{"compound": "LaBiF6 (lanthanum bismuth fluoride)", "space_group": "Amm2", "method": "DFT (r2SCAN)", "density [g/cm^3]": 6.90}
{"compound": "Tm2Zn17 intermetallic", "space_group": "R-3m", "method": "DFT (r2SCAN)", "shear modulus [GPa]": 62.9, "elastic modulus (E) [GPa]": 155, "Poisson's ratio (μ)": 0.23, "density [g/cm^3]": 8.32, "hydrostatic bulk modulus [GPa]": 97.7, "elastic anisotropy index Aᵁ": 0.03}
{"compound": "Fr2MnSe2 (francium manganese selenide)", "space_group": "Ibam", "method": "r²SCAN+rVV10", "principal component of the electric field gradient at the selenium site [×10²¹ V/m²]": -5.50, "EFG asymmetry (Se)": 0.05}
{"compound": "NaAgOsBr6 (sodium silver osmium bromide)", "space_group": "P-31c", "method": "r²SCAN+rVV10", "hole effective mass in the ab plane [m₀]": 3.6, "hole effective mass along [001] [m₀]": 14}